Computed values

orthorhombic Br₄CN₂S₃ in Pna2₁ (pressure: 2 GPa) was studied in r2SCAN+D4, where its volume equals 21.3 Å³/atom. scheelite-type PWO (ε_[001] = +1%, uniaxial) was studied in SevenNet-l3i5 (machine-learned potential), where its energy relative to the unstrained cell equals 0.275 meV/atom and its uniaxial stress, positive in tension equals 0.556 GPa. rhombohedral Br₂HfSe in R3m was studied in r2SCAN, where its volume equals 31.0 Å³/atom. Within PBEsol, trigonal C₄Nb₂TiW in P3m1 is found to have a density of states within about 0.2 eV of the Fermi level of 0.550 states/eV per atom. orthorhombic CsNaO₆Ta₂ in Amm2 was studied in r2SCAN+rVV10, where its calculated band gap equals 2.82 eV. Within vdW-DF-cx, trigonal GeSb₄Se₇ in P-3m1 (pressure: 2 GPa) is found to have a volume of 25.5 Å³/atom. Within rVV10, triclinic C₁₈H₁₀Cl₂O₂S₂ in P-1 (ε_[100] = -1.2%, uniaxial) is found to have a lowest optical phonon at the zone centre (negative if imaginary) of 58.08 cm⁻¹. BaNiPb3 in I4mm was studied in SevenNet-l3i5 (machine-learned potential), where its elastic constant C44 equals 6.84 GPa, its Poisson's ratio (Hill average) equals 0.399, its longitudinal speed of sound in a polycrystal equals 2.571 km/s, its transverse speed of sound in a polycrystal equals 1.055 km/s and its elastic Debye temperature equals 115.5 K. trigonal Co₂Mo₃NiSi₃ in P3m1 was studied in LDA, where its density of states within about 0.2 eV of the Fermi level equals 0.605 states/eV per atom. monoclinic Cu₂HgSnTe₄ in C2 was studied in HSE06, where its calculated band gap equals 0.54 eV. Within r2SCAN, orthorhombic Ag₃AuTi₃ in Cmmm (-1.6% isotropic strain within the (010) plane) is found to have a net magnetic moment of 0.12 μB/atom. Within HSE06, trigonal FeIKO₆ in P312 (pressure: 5 GPa) is found to have a calculated band gap of 3.11 eV. monoclinic Ag₂CdCl₄ in C2/m was studied in HSE06+BSE, where its refractive index at 589 nm with excitons equals 2.083. rhombohedral Au₂PdSn₄ in R-3m (keeping the PdCu₂Sn₄ lattice) was studied in PBEsol, where its density of states within about 0.2 eV of the Fermi level equals 0.373 states/eV per atom. Within r2SCAN, tetragonal CdPb₃Se₄ in I4/mmm (pressure: 4 GPa) is found to have a volume of 26.2 Å³/atom. Within optB88-vdW, hexagonal C₂GaInNb₄ in P-6m2 is found to have a density of states within about 0.2 eV of the Fermi level of 0.459 states/eV per atom. Within GAM, orthorhombic Ag₂Cs₂Se₄Zr in C222 is found to have a formation energy of -0.82 eV/atom. RbKNaSb in P63mc was studied in PET-MAD-S 1.6 (machine-learned potential), where its volume equals 39.9 Å³/atom. Within PET-MAD-S 1.6 (machine-learned potential), trigonal F₆GeLiRb in P312 is found to have a lowest optical phonon at the zone centre (negative if imaginary) of 68.33 cm⁻¹. Within OFR2, tetragonal Br₂Cl₄Cs₂Te in I4/mmm is found to have a formation energy of -1.41 eV/atom. Within SCAN, Ti7Mn2 in C2/m (+1.6% biaxial strain in the (001) plane) is found to have a density of states within about 0.2 eV of the Fermi level of 0.927 states/eV per atom. monoclinic O₃PbV in P2₁/m was studied in PBEsol, where its bulk modulus equals 49 GPa. monoclinic C₂₄F₁₆N₂ in P2₁/c was studied in HSE06+D3(BJ), where its calculated band gap equals 2.48 eV. chalcopyrite ZnSiAs2 in I-42d was studied in PBEsol, where its calculated smallest direct gap equals 1.029 eV. Experimentally, it has a smallest direct gap of 2.12 eV (chalcopyrite, 300 K, A transition, pseudodirect material).